{"formula": "ordered Mg0.5Cd0.5Cl2", "sg": "P2/m, monoclinic", "xc": "r2SCAN+U, scaled to measurement", "Mn²⁺ emission energy (r2SCAN+U) [eV]": 1.87}
{"formula": "Ca2H2O3", "sg": "P-3m1, trigonal", "xc": "r2SCAN+U, scaled to measurement", "Mn²⁺ emission energy (r2SCAN+U) [eV]": 1.76}